First-principles data

crystal; case; theory; remark; result
gas-phase reaction Si(CH3)2(N(CH3)2)2 + C6H5OH → Si(CH3)2(OC6H5)(N(CH3)2) + HN(CH3)2; "second reactant: a molecular model of a phenolic hydroxyl; surface modeled: an oxidised carbon mask, or a resist"; PBE0-D3(BJ)//ωB97X-D3(BJ); "not checked against measurements; part of the path wasn't followed, so the barrier may be higher"; enthalpy of activation at 298 K (singlet pathway, from separated reactants) 45.7 kJ/mol
breaking of the Ge-Si bond in a cluster model of SiGe, Ge(SiH3)2F-SiH3, on reaction with HF2⁻ in the aqueous phase; 3 extra explicit H2O, [etchant] = 1 M, direct route, no adduct; LC-ωPBE-D3(BJ)/SMD//B3LYP-D4; this method missed its lab check; "G(reactant complex) − G(separated reactants) at 25 °C 19.4 kJ/mol; Gibbs energy of the transition state relative to the separated reactants (Ge-F forms, Si-F forms, Ge-Si breaks and H transfer, 25 °C) 160.3 kJ/mol; relative free energy of the product complex (PC) at 25 °C, with the sum of the isolated reactants set to zero -0.1 kJ/mol"
GaN:Zn,Ti (4.17 and 4.17 cat%, respectively), layered hexagonal structure with the layers fixed flat; zero pressure, one Ga44Zn2Ti2N48 SQS; DFT (PBEsol); the same calculation in HSE06 missed its lab check; computed bandgap (counting any defect levels) 1.5 eV
gas-phase reaction CH3C(CH2)NC(CH3)NCCH2 → CH3C(CH2)NCCH2 + CH2CNH; -; optB88-vdW//PBE0-D3(BJ); not checked against measurements; ΔH_298K of reaction 114.1 kJ/mol